Computed values

formula & functional & remark & result \\
\hline
anti-CdI2-type Ta$_2$C(0001)/Ba(110) interface & r2SCAN+rVV10 & - & work of separation 1.95 J/m²; work of adhesion (at most twice the metal's surface energy) 0.80 J/m²; contact angle 0 degrees; spacing 3.08 Å \\
monoclinic TaSb$_2$(10-1)/orthorhombic Rb$_2$ZnCl$_4$(001) interface & r2SCAN+rVV10 & this method failed a lab check: work of separation & work of separation 0.22 J/m² \\
Fm-3m Ni(111) on Pnma GeS(100) & r2SCAN+rVV10 & this method failed a lab check: work of separation & work of separation 1.61 J/m² \\
Y-ended aluminium diboride-type YB$_2$(0001)/TiN(001) interface & r2SCAN+rVV10 & this method failed its lab check & work of separation 2.18 J/m²; work of adhesion (at most twice the metal's surface energy) 2.18 J/m² \\
cubic antiperovskite Ca$_3$PN(100)/tetragonal Rb$_2$HgO$_2$(001) interface & r2SCAN+rVV10 & - & work of separation 0.61 J/m²; shortest distance across 2.29 Å; interface dipole 2.26 eV \\
hexagonal MoSe$_2$(0001)/tetragonal Na$_2$HgO$_2$(001) interface & r2SCAN+rVV10 & - & work of separation 0.32 J/m²; shortest distance across 2.99 Å; interface dipole 0.58 eV \\
cubic Laves phase YPt$_2$(111)/orthorhombic Te$_2$SO$_7$(110) interface & r2SCAN+rVV10 & this method failed a lab check: work of separation & work of separation 3.16 J/m² \\
Pna21 BiInO3(100) on F-43m GaAs(110) & r2SCAN+rVV10 & - & work of separation 1.25 J/m²; shortest distance across 1.89 Å; interface dipole -0.34 eV \\
monoclinic Bi$_2$In$_4$S$_9$(001)/fluorite-type HgF$_2$(110) interface & r2SCAN+rVV10 & - & work of separation 1.27 J/m²; shortest distance across 2.12 Å; interface dipole 0.12 eV \\
hexagonal Ti$_2$AlC(0001)/orthorhombic GeAsSe(001) interface & r2SCAN+rVV10 & this method failed a lab check: work of separation & work of separation 2.53 J/m² \\
FeSi-type CoSi(110)/Ca(111) interface & r2SCAN+rVV10 & this method failed its lab check & work of separation 2.54 J/m²; work of adhesion (at most twice the metal's surface energy) 1.12 J/m²; contact angle 0 degrees \\
Fm-3m KBr(100) on Fm-3m MgO(100) & r2SCAN+rVV10 & - & work of separation 0.27 J/m²; shortest distance across 3.16 Å; interface dipole -0.03 eV \\
β-Ta$_2$N(10-10)/orthorhombic ScAlN$_2$(010) [wurtzite (10-10)] interface & r2SCAN+rVV10 & this method failed a lab check: work of separation & work of separation 2.39 J/m² \\
wolframite-type InTaO$_4$(010)/Cu(111) interface & r2SCAN+rVV10 & this method failed a lab check: a work of adhesion's change between two substrates & work of separation 1.34 J/m²; work of adhesion (at most twice the metal's surface energy) 1.34 J/m²; contact angle 106 degrees \\
O-ended delafossite-type PdCoO$_2$(0001)/Os(0001) interface & r2SCAN+rVV10 & - & work of separation 3.60 J/m²; work of adhesion (at most twice the metal's surface energy) 3.60 J/m²; contact angle 91 degrees; spacing 2.02 Å \\
tetragonal ZnCN$_2$(100)/tetragonal Si$_3$Ge(210) [diamond structure (310)] interface & r2SCAN+rVV10 & - & work of separation 1.47 J/m²; shortest distance across 1.83 Å; interface dipole -0.20 eV \\